* Rh-site vacancy at the Si-terminated surface of the MnP-type RhSi(001) slab, without reconstruction, thermodynamically most stable termination: RPBE (remark: not checked against measurements; may depend on the cell's size; may not be converged with the cell's size; this ideal face wouldn't be stable in equilibrium) effective energy of formation at 300 °C with respect to the bulk stoichiometric crystal -0.36 eV
* Si adatom on TiSi(001) (FeB prototype, Si/Ti termination), without reconstruction, thermodynamically most stable termination: DFT (r2SCAN) (remark: not checked against measurements; this ideal face wouldn't be stable in equilibrium) effective energy of formation at 300 °C with respect to the bulk stoichiometric crystal -0.01 eV
* adsorbed Al atom on the Al termination of D0_22-ordered Al₃Nb(103), without reconstruction, thermodynamically most stable termination: DFT-PBEsol (remark: not checked against measurements; uses lower magnetic states in which it wasn't relaxed; this ideal face wouldn't be stable in equilibrium) effective energy of formation at 300 °C with respect to the bulk stoichiometric crystal 0.10 eV
* cubic ZrAl₃ (Pm3̄m), point defect Vac_Al: DFT-PBEsol (remark: the same calculation in r2SCAN missed its lab check on diffusion in compounds) effective E_f of the defect in stoichiometric material at 300 °C 0.71 eV